First-principles data

scotlandite (lead sulfite), (010) slab, 5.3 Å film by PET-OMat-S (machine-learned potential) -> surface energy 0.3 J/m2
Si₅C, (11-20) film, about 7 Å thick ({110} on the underlying cubic axes), with Sn for the outermost Si by DFT (PBE) -> N(E) within ~0.2 eV of E_F 0.223 states/eV per atom